* 4H-silicon carbide [P63mc], vanadium-on-Si substitution adjacent to antisite Si on the C sublattice, 4H polytype, charge 0, Cs but nearly C3v symmetry, atom: the defect's Si, with 3 Si and 1 V as neighbours: r²SCAN Einstein frequency along the stiffest axis (all other atoms fixed) 477 cm^-1, ν̃_E (intermediate-stiffness axis, all other atoms fixed) 468 cm^-1, lowest principal Einstein frequency of the atom with the rest of the lattice held fixed 464 cm^-1